DFT results

MS0 predicts that AgAl3As2Se2 in P-4m2 has a calculated smallest direct gap of 1.677 eV.
PET-OMAD-S (machine-learned potential) predicts that ScAl2N3 in I-4m2 (external pressure of 2.5 GPa) has a cell volume per atom of 11.5 A^3/atom.
HSE gives LaZnAs in Cmcm a cell volume per atom of 22.5 A^3/atom.
r²SCAN predicts that Ir2Au in Fd-3m has a cell volume per atom of 16.5 A^3/atom.